{"compound": "As₆Sc₅Ti", "space_group": "C2/m", "method": "DFT (r2SCAN)", "interband ε2 (0.5 eV)": 10, "interband ε2 (0.75 eV)": 10, "interband ε2 (1 eV)": 11, "interband ε2 (1.25 eV)": 12, "interband ε2 (1.5 eV)": 12, "interband ε2 (2 eV)": 15}
{"compound": "K4PdO4", "space_group": "I4/m", "method": "DFT (r2SCAN)", "interband ε2 (3 eV)": 0.02, "interband ε2 (5 eV)": 0.64}
{"compound": "SiZn₂Zr", "space_group": "P4/mmm", "method": "DFT (r2SCAN)", "interband ε2 (3 eV)": 21, "interband ε2 (5 eV)": 11}
{"compound": "Ti4CrGa3", "space_group": "I4/mmm", "method": "DFT (r2SCAN)", "interband ε2 (3 eV)": 20, "interband ε2 (5 eV)": 8.9}
{"compound": "Cu₆GaIn", "space_group": "Pmm2", "method": "DFT (r2SCAN)", "interband ε2 (3 eV)": 14, "interband ε2 (5 eV)": 6.5}
{"compound": "Ba2Au4InSn3", "space_group": "P-4m2", "method": "DFT (r2SCAN)", "interband ε2 (0.5 eV)": 40, "interband ε2 (0.75 eV)": 26, "interband ε2 (1 eV)": 22, "interband ε2 (1.25 eV)": 21, "interband ε2 (1.5 eV)": 21, "interband ε2 (2 eV)": 17}
{"compound": "CuNiZn₅", "space_group": "P4/mmm", "method": "DFT (r2SCAN)", "interband ε2 (3 eV)": 13, "interband ε2 (5 eV)": 5.2}
{"compound": "BaAu2Ge2", "space_group": "I4/mmm", "method": "DFT (r2SCAN)", "interband ε2 (3 eV)": 9.8, "interband ε2 (5 eV)": 5.7}